DFT results

RbCuMnTe2 [I-4m2] by r²SCAN+rVV10 → net magnetic moment μ 0.00 μ_B/atom
alpha-Sr2CrO4 by r2SCAN → ρ 5.38 g/cm³, formation energy with respect to competing phases -12 meV atom⁻¹, cohesion energy 5.44 eV/atom, density of states at the Fermi level 0.23 per eV per atom
LaMgSi [Pnma] by r2SCAN → V/N 24.4 Å^3/atom
Li10Be2O7 [C2] by PBE → ΔH_f -1.97 eV/atom
SrNiF5 [P42/mmc] by r²SCAN+U → ρ 3.65 g/cm³
Cs2CuBr2Cl2 [I4/mmm] by r²SCAN+rVV10 → ρ 4.23 g/cm³, formation energy with respect to competing phases 24 meV atom⁻¹, cohesion energy 3.15 eV/atom, density of states at the Fermi level 0.12 per eV per atom
TlLu(PO4)2 [C2/m] by HSE06 → computed band gap 3.99 eV
LuHfSbO6 [P2/c] by an optimally tuned hybrid with spin-orbit coupling → computed band gap 5.89 eV
Pb2YF7 [Immm] by PBE → ρ 7.07 g/cm³, formation energy with respect to competing phases 64 meV atom⁻¹, cohesion energy 4.83 eV/atom
Er3O4I [Cmcm] by PBE → V/N 17.5 Å^3/atom
UNTe [P4/nmm] by HSE06 → computed band gap 0.00 eV
Bi2Ta3Te5 [I-43m] by r²SCAN+rVV10 → net magnetic moment μ 0.00 μ_B/atom